Simulation summary

compound; case; method; remark; ground-state QTAIM charge of Al [e]; Bader charge of Al with the core hole (hole charge included) [e]
bare α-Al2O3 (0001) substrate; "surface Al atom (bonded to 3 O, and to F of the adsorbate; 0.3 Å above the adsorbate-free surface's top heavy atom) beside intact adsorbed XeF2, adsorbate coverage of 0.73 per nm²"; r2SCAN on r2SCAN+rVV10 geometries; at best metastable, as a reacted form is lower; 2.49; 3.00
clean RuAl(110); "surface Al atom (bonded to 6 Ru and 4 Al, and to Cl of the adsorbate; level with the adsorbate-free surface's top heavy atom) beside reacted SiH3Cl (split into SiH (on Ru), 2 × H (on Ru) and Cl (on Al and Ru)), adsorbate coverage of 1.00 per nm²"; r2SCAN on r2SCAN+rVV10 geometries; other products may be lower; 2.00; 0.61